Simulation summary

Compound  Case  Functional  Remark  Result
clean α-Al2O3(0001)  surface Al atom (bonded to 3 O, and to Cl of the adsorbate; 0.3 Å above the adsorbate-free surface's top heavy atom) beside intact adsorbed WOCl4, areal coverage of 0.73 per square nanometer  PBEsol ΔSCF on r²SCAN+rVV10 geometries  its lab check passed, but had no case like this; partly dissociated, with a bond stretched by over 18%; its calibration, in a metal, may not carry over; at best metastable, as a reacted form is lower; a bond of the surface opens  Al 2p3/2 binding energy (referenced to the vacuum level of the adsorbate-free surface, calibrated to one measured line) 78.70 eV
adsorbate-free Al(111)  surface Al atom (bonded to 3 Al, and to O, C and W of the adsorbate; 0.9 Å above the adsorbate-free surface's top heavy atom) beside reacted W(CO)6 (split into C6O5W (on Al) and O (on Al)), areal coverage of 0.91 per square nanometer  PBEsol ΔSCF on r²SCAN+rVV10 geometries  its lab check passed, but had no case like this; other products may be lower  E_B(Al 2p3/2) (E_F = 0, calibrated to one experimental line) 72.97 eV; ΔBE(Al 2p3/2) vs. the substrate peak 0.33 eV
AlN(0001) with 3/4 ML of F (1 ML = one per top-layer Al atom)  surface Al atom (bonded to 3 N and F; 1.8 Å below the adsorbate-free surface's top heavy atom) beside intact adsorbed TiCl4, areal coverage of 1.00 per square nanometer  HSE06 ΔSCF on r²SCAN+rVV10 geometries  its lab check passed, but had no case like this; the slab has an unscreened polarization field; the slab's own field lowers the top's lines by roughly 0.55 eV against the substrate's; its calibration, in a metal, may not carry over; a bond of the surface opens  Al 2p3/2 binding energy (referenced to the vacuum level of the adsorbate-free surface, calibrated to one measured line) 80.97 eV